{"compound": "ZrGeTe4", "space_group": "Cmc21", "system": "(110) surface, 11.5 Å film", "method": "HSE06@PBE", "ionisation energy [eV]": 4.99}